Within HISS+SOC, Sc2BiTe (C2/m) is found to have a theoretical VBM–CBM gap of 0.00 eV.
Within r²SCAN+D3(BJ), Hg4Se3S (Pm) is found to have an atomic volume of 26.8 Å³ per atom.
A neutral N vacancy (site 6 of 8) in InAl3N4 (Pm) (32-atom cell) was studied in DFT (PBEsol) (remark: doubtful: the moment doesn't fit the electron count, so bands are partly filled on this k-mesh), where its theoretical widest gap in the density of states around E_F equals 2.179 eV and its theoretical ε(lowest unoccupied) − ε(highest occupied) equals 0.000 eV.
Within vdW-DF-cx, O substituting for B in AlB2 (P6/mmm) (6.25% O) is found to have an electronic DOS in a window of about ±0.4 eV centered on the Fermi energy of 0.137 states/eV per atom.
A Cd substitutional on Ir (Cd_Ir) in Ca4IrO6 (R-3c) (1/4 substitution) was studied in DFT (r2SCAN), where its substitution energy equals 0.72 eV.
Within HSE12s, a Gd substitutional on La (Gd_La) in La3Pt2In3 (P-62m) (1/9 substitution) is found to have an electronic DOS in a window of about ±0.4 eV centered on the Fermi energy of 0.531 states/eV per atom, a spin polarization near the Fermi level of -0.67 %, a cell spin magnetic moment of 7.332 Bohr magnetons and a largest local magnetic moment (spin contribution) of 7.152 Bohr magnetons.
Within r²SCAN+rVV10, Cd5Hg2ZnS8 (P1) is found to have a theoretical widest gap in the density of states around E_F of 1.112 eV and a theoretical ε(lowest unoccupied) − ε(highest occupied) of 1.112 eV.
Within hybrid DFT (HSE06), CaCrF6 (R-3) is found to have a theoretical ε(lowest unoccupied) − ε(highest occupied) of 3.153 eV and a largest local magnetic moment (spin contribution) of 1.929 Bohr magnetons.